Calculated properties

Ba2SnAs2S6 (P-3, no. 147) by r2SCAN → computed band gap 1.73 eV
ZnBe3ReN5 (Cc, no. 9) by DD-r2SCANH with spin-orbit coupling → excess of the least direct gap over the band gap by DD-r2SCANH 0.05 eV
CsK2FeH6 (I4/mmm, no. 139) by r2SCAN → energy of formation -0.17 eV per atom
K2PtC2 (P-3m1) by HSE06 → computed least direct gap 1.68 eV
SrBiO2Br (Cmcm, no. 63) by r2SCAN → electronic permittivity by r2SCAN 4.17
NbVO4 (I41md) by r2SCAN+U → density 5.19 g/cm³, energy above competing phases 5 meV/atom
β-erbium disilicate by r2SCAN → density 5.97 g/cm³, energy above competing phases -24 meV/atom [measured: density 5.78 g/cm³ (type C (monoclinic), powder, 293 K, pycnometer)]
CmBO3 (P2_1/m, no. 11), species: O2 by r2SCAN → energy to give off O2 9.21 eV per molecule, mass that the first step gives off as O2 9.8 %
TmPdIn (P-62m, no. 189) by PBE (remark: 4f levels left out) → computed band gap 0.00 eV
HfSeS (R3m, no. 160) by PBE → computed band gap 0.79 eV
Pb3Bi (Pm-3m, no. 221) by r2SCAN → density 10.88 g/cm³, energy above competing phases 30 meV/atom, states at Fermi level 0.54 per eV per atom
LiMnOF (P3m1, no. 156) by r2SCAN+U → volume 12.2 Å³ per atom